{"formula": "HgCdBr4", "sg": "P-4m2", "xc": "PBE+D3", "cell volume per atom [A^3/atom]": 34}
{"formula": "Gd3FeCo", "sg": "C2/m", "xc": "PBE+U", "cell volume per atom [A^3/atom]": 24}
{"formula": "CoMo", "sg": "P4/mmm", "xc": "RPBE", "cell volume per atom [A^3/atom]": 14}
{"formula": "In2PSb", "sg": "R3m", "case": "under an applied pressure of 3 GPa", "xc": "PET-OMat-S (machine-learned potential)", "cell volume per atom [A^3/atom]": 30}